DFT results

Q: What does PET-MAD-S 1.6+D3(BJ) (machine-learned potential) give for Y2TaNbO8 (space group C222) (+2.4% uniaxial strain along [001], other dimensions held)?
A: The energy relative to the unstrained cell is 5.832 meV/atom and the uniaxial stress, positive in tension is 5.389 GPa.